Crystal; Space group; Case; Functional; Result; observed
VPt5; Cmmm; -; WC; net spin moment 0.1 μB per atom; -
CsRb2Au3Sb2; R-3m; -; DFT-r2SCAN; ΔHf -0.6 eV/atom; -
chalcopyrite copper gallium sulfide; I-42d; -; DFT-r2SCAN; "elastic constant C44 54.08 GPa; maximum zone-centre vibrational frequency of the computational cell 360.4 1/cm; Poisson's ratio (Hill) 0.305; polycrystalline longitudinal elastic wave velocity vl 5.587 km s⁻¹; transverse wave speed cT in a polycrystalline solid 2.958 km s⁻¹; elastic Debye temperature θD 371.5 K"; Debye temperature = 356 K (single crystal)
CuAuGaBO4; I-4; -; MS1; ΔHf -1.2 eV/atom; -
CoSn; P63/mmc; -; rVV10; lowest ω_opt(Γ) (< 0 if imaginary) 136.3 1/cm; -
HfPtCuZn; F-43m; cell parameters taken from TaPtCuZn; rSCAN; "electronic DOS in a window of about ±0.2 eV centered on the Fermi energy 0.499 states/eV per atom; average vF 5.142 10⁵ m/s"; -
MgZnO2; R3m; +1% biaxial strain in the (0001) plane; DFT-PBEsol; "lattice parameter a 3.267 angstrom; unit-cell edge length c 15.59 angstrom; ρ_calc 4.207 g cm⁻³; mean nearest-neighbour distance 1.977 angstrom; distance from magnesium to the closest atom in its first coordination shell 1.976 angstrom; longest center-to-vertex distance in the Mg coordination polyhedron 1.981 angstrom"; -
Nb6IrPt; Pm-3; -; PBEsol+DMFT; "largest long-lived d-shell local moment in the paramagnetic state 0.076 μ_B; instantaneous d-shell moment (maximum over sites) 1.728 μ_B; quasiparticle mass renormalisation 1.105"; -